Calculated properties

Calculations on Mo3VS8 (space group Imm2) with r2SCAN+rVV10 (remark: doubtful: it includes the strain energy of another functional's geometry) yield a formation energy of -1.05 eV per atom.